crystal; space group; case; functional; remark; result
the reaction SiH2Cl2* → SiHCl2* + H* on Si-terminated CoSi2(111) precovered with 6.3 CH2CHCH2 per nm²; -; 1.12 nm² cell; rev-vdW-DF2; "this method missed its lab check on clean surfaces' barriers; the surface itself rearranges; the search may have missed a lower arrangement of the layer; the barrier may be too low, as DFT didn't follow the whole path; a lower path may have been missed"; "activation barrier from the adsorbed reactant 2.06 eV; energy of the transition state relative to the gas-phase reactant 1.63 eV"
wurtzite GaN; -; aluminum interstitial migration, path: the lowest for long-range travel within one plane, charge +1; HSE06; "a rival form or path lies close; not checked against measurements"; "migration volume (positive if pressure raises the barrier) 0.5 Å³; slope of the migration barrier with tensile biaxial strain in the (001) plane -74 meV/%; slope of the migration barrier with tensile strain under uniaxial stress along [100] (minimum over orientations) -82 meV/%; slope of the migration barrier with tensile strain under uniaxial stress along [100] (maximum over orientations) 30 meV/%"
gaseous SnH(AsH3); -; name: (arsine)hydridotin; ωB97M-V//ωB97X-D3(BJ); not checked against measurements; adiabatic ionization energy 6.39 eV
gas-phase reaction Cr(C2H4)(CO)5 → Cr(CO)5 + C2H4; -; -; PBE0-D3(BJ); -; "Cr-C distance to the leaving ligand in the reactant 2.282 Å; total Wiberg-Mayer bond order to the leaving ligand 0.59; Bader charge on the leaving ligand in the reactant -0.04 e; electronic dissociation energy to unrelaxed fragments 155 kJ/mol"
wurtzite AlN with Hf on 6.25% of the cation sites and compensating vacancies on 2.08% of the cation sites; -; (0001) film at 0% biaxial strain, one quasi-random Al44Hf3N48 cell, single domain; r2SCAN; not checked against measurements; "elastic constant C11 369 GPa; elastic constant C12 137 GPa; elastic constant C13 108 GPa; elastic constant C33 328 GPa; elastic constant C44 112 GPa"
CH2CNHCH* on Ru(0001); -; -; rev-vdW-DF2; -; "net Bader charge on the adsorbate -0.62 e; work function change on adsorption (one adsorbate per 1.02 nm²) -0.85 eV; highest harmonic wavenumber of the adsorbate 3310 cm-1"
pristine iridium (111) substrate; -; "F atom (in F5Mo; bonded to Mo; one of 3 alike) of the adsorbed product of the step MoF6 → MoF5* + F*, 0.98 nm⁻² coverage"; r2SCAN ΔSCF on r2SCAN+rVV10 geometries; "its lab check passed, but had no case like this; the product may have lower forms"; core-level F 1s binding energy (from the Fermi level, calibrated to one measured line) 683.63 eV
ZnInGaO4; R3m; O vacancy, orientationally averaged, ordered configuration, Ga3Zn1-coordinated O site, defect charge +2, 1×10²⁰ defects per cm³, scattering by free carriers not included; PBEsol (partly with r2SCAN force constants) + T-matrix and Boltzmann transport; "the same calculation in r2SCAN missed its lab check on dopants that give free carriers; the defect's scattering is probably a little low; the change in the bonds probably reaches beyond the atoms calculated; the real, disordered material conducts heat much less well; a lower structure may have been missed; this charge state may not be the stable one"; "lattice thermal conductivity at 300 K (free paths limited by boundaries to 20 nm) 4.53 W/(m K); lattice thermal conductivity at 300 K (free paths limited by boundaries to 100 nm) 7.63 W/(m K); lattice thermal conductivity at 300 K (free paths limited by boundaries to 1000 nm) 12.9 W/(m K)"
loss of one Cl atom from adsorbed SiClN(CH3)2 to the surface, forming SiN(CH3)2* and Cl*, on Si-terminated TiSi2 (C54) (111); -; -; harmonic transition-state theory on optB88-vdW//rev-vdW-DF2; the same calculation in rev-vdW-DF2 missed its lab check on barriers; "log10 of the forward rate constant in s⁻¹ (200 °C) 7.9; log10 of the forward rate constant in s⁻¹ (300 °C) 9.0; log10 of the forward rate constant in s⁻¹ (400 °C) 9.7; log10 of the backward rate constant in s⁻¹ (300 °C, per site at unit coverages) 11.4"
Ti2AlC; P6_3/mmc; silicon-for-aluminum substitution; r2SCAN; not checked against measurements; solution energy (against bulk Si and bulk Al) -0.25 eV
amorphous indium zinc oxide with an atomic In:Zn ratio of 1:2; -; "In atom (neighbours O at 2.15, 2.18, 2.21, 2.25, 2.25 and 2.25 Å; nearest metal Zn at 2.98 Å; 3.53 Å from the defect) at an O vacancy (charge +1; the missing O was bonded to 2 In and 2 Zn; nearest metals In at 1.8 Å, Zn at 2.0 Å, In at 2.6 Å, Zn at 3.0 Å and Zn at 3.0 Å)"; LAK on r2SCAN geometries; "a learned potential made the glass; this form is never the stable one in HSE06"; "net s spin on the atom (in its PAW sphere) -0.002 electrons; net p spin on the atom (in its PAW sphere) -0.002 electrons; net d spin on the atom (in its PAW sphere) -0.001 electrons"
O vacancy in the near-interface region of a SiO2/Si3N4 heterostructure; -; distance to interface 2 = 1.4 Å, in a-SiO2, Si coordination number 2; HISS; "one site in one model; shallow levels aren't counted; the defect moves or rebonds away from this site"; "stable charge with the Fermi level at the VBM of amorphous Si3N4 2 e; stable charge with the Fermi level at the CBM of amorphous Si3N4 0.00 e"
free-standing (110) slab of tetragonal (P42/nmc) Hf0.5Zr0.5O2 with 2 cation layers; -; indexed on a 3.6 × 3.6 × 5.2 Å cell, Hf and Zr in alternate planes, in-plane lattice relaxed, with areas as cut, bare, held to its symmetry; r2SCAN+rVV10; "not checked against measurements; the film left that phase as it relaxed, and what it became depends on the search"; mean bond length in cation layer 1 (counted from the surface, mean of both faces) 2.110 Å
the gas-phase dissociative electron attachment e⁻ + TaCl2Br2 → TaClBr2 + Cl⁻; -; -; CCSD(T)//ωB97X-D3(BJ); "not checked against measurements; a ground state's spin is unsure"; thermochemical threshold energy at 0 K 0.89 eV
interstitial H in amorphous Ga-Zn oxide (Ga:Zn = 1:1); -; 162-atom sample no. 7, Fermi level at the conduction band minimum, against ½H2; HSE06; "a learned potential made the glass; the activation energy is too high, to judge by measurements"; lowest formation energy plus long-range migration barrier (charge +1) 0.92 eV
Al on N's site in a stack of amorphous HfO2 between TiN(001) electrodes with 5.2 more O per nm²; -; 0.7 Å from the electrode's outer plane at interface 1, at a site bonded to 1 Hf + 5 Ti, 8.6×10¹³ per cm²; LAK; "one site in one model; the defect moves or rebonds away from this site; includes another atom's leaving its site"; Bader charge of the Al atom 1.90 e
clean (111) surface of copper; -; "reaction [C6H4N3]* + Hf(NMe2)4 → NMe2* + [C6H4N3]Hf(NMe2)3* (Hf(NMe2)4 = tetrakis(dimethylamido)hafnium) at a full inhibitor layer of benzotriazole (bound by benzotriazole → C6H4N3* + ½ H2; 4.7 per nm²), less one molecule per cell,, 1.48 nm² periodic slab model"; optB88-vdW//r2SCAN+rVV10; not checked against measurements; reaction energy (from the separated reactants to the adsorbed products) 0.33 eV
Ga–Re pair (neutral atoms, isolated); -; lowest-lying electronic state obtained; scalar-relativistic r2SCAN; -; "highest occupied orbital energy (1.4 Å apart) -4.14 eV; highest occupied orbital energy (1.5 Å apart) -4.41 eV; highest occupied orbital energy (1.6 Å apart) -4.62 eV; highest occupied orbital energy (1.8 Å apart) -4.99 eV; highest occupied orbital energy (2 Å apart) -4.67 eV; highest occupied orbital energy (2.2 Å apart) -4.31 eV"
clean (110) surface of molybdenum; -; "reaction [CH3O3S]* + MoCl5 → Cl* + [CH3O3S]MoCl4* at a full inhibitor layer of methanesulfonic acid (bound by MeSO3H → CH3SO3* + ½ H2; 5.9 per nm²), 10 Pa gas pressure, 1.54 nm² cell"; transition-state theory on r2SCAN+rVV10; "not checked against measurements; each molecule is taken to wait as the bound ion; from a constrained structure, not a true saddle; includes a rearrangement of the surface; the top may be a constrained point on the way into the layer; with estimated vibrations"; log10 of the reverse rate constant in s⁻¹ (400 °C) 11.6
Sc-site Mn at the [001] symmetric tilt Σ5 (210) boundary in the L1₂ intermetallic Al3Sc; -; solute coverage of one atom per 1.12 nm²; RPBE; not checked against measurements; segregation energy from a substitutional site in bulk Al3Sc (negative if bound) (most stable site) -0.32 eV
gas-phase dissociative ionization e⁻ + SnH3(OSiMe3) → SnH3⁺ + OSiMe3 + 2 e⁻; -; -; ωB97M-V//ωB97X-D3(BJ); not checked against measurements; thermochemical threshold energy at 0 K 11.59 eV
amorphous W2N with one added Be atom; -; atom relaxed after insertion at the largest voids, unweighted mean over sites; PBEsol on r2SCAN geometries; "the same calculation in r2SCAN missed its lab check; a learned potential made the glass; the glass settled further at some sites; single hops understate the barrier to diffusion"; "barrier of the easiest single hop 0.92 eV; solution energy at the easiest hop's saddle (against bulk Be) 0.35 eV"
third intermediate in the aqueous cleavage of the Si-N bond of Si(CH3)(NH2)2-NHSiH3 (a cluster model of SiCN) by acid hydrolysis with H3O⁺; -; "3 further explicit waters, etchant at 1 mol/L, associative path; at this point: adduct"; ωB97M-V/SMD//B3LYP-D4; -; "Si-N Wiberg bond order (bond to the leaving group) 0.39; intrinsic atomic orbital charge on the central Si 1.68 e; intrinsic atomic orbital charge on the leaving N -0.93 e; Si-O Wiberg bond order (new bond) 0.75"
intermediate in the aqueous cleavage of the Zn-O bond of Zn(OH)(H2O)2-OGa(OH)2(H2O) (a cluster model of an oxide of In, Ga, Zn or Sn, such as IGZO or ITO) by F⁻; -; "3 further explicit waters, etchant at 1 mol/L, a path on which the metal first binds the new group; at this point: with the bond whole and a new group other than water on the metal"; ωB97M-V/SMD//B3LYP-D4; -; "Zn-O Wiberg bond order (bond to the leaving group) 0.13; intrinsic atomic orbital charge on the central Zn 1.57 e; intrinsic atomic orbital charge on the leaving O -0.96 e; Zn-F Wiberg bond order (new bond) 0.17"